{"compound": "K3Cu(CN)4", "space_group": "R3c", "method": "r2SCAN", "electron effective mass [electron masses]": 4.10}
{"compound": "SrLa3In4", "space_group": "P4/mmm", "method": "r2SCAN", "interband ε2 (0.5 eV)": 16, "interband ε2 (0.75 eV)": 27, "interband ε2 (1 eV)": 34, "interband ε2 (1.25 eV)": 35, "interband ε2 (1.5 eV)": 31, "interband ε2 (2 eV)": 25}